Simulation summary

orthorhombic W3GeSi5 in Fmm2, no. 42 (pressurized to 4 GPa) was studied in r2SCAN meta-GGA, where its volume equals 13.5 Å³ per atom.